Calculated properties

Crystal  Space group  Method  Remark  Highest phonon wavenumber at q = 0 (without LO–TO splitting) [cm-1]
BiCu2O4 (bismuth copper oxide)  No. 88  r2SCAN meta-GGA  without LO-TO splitting  635
Na6MnS4 (sodium manganese sulfide)  No. 186  r2SCAN meta-GGA  without LO-TO splitting  307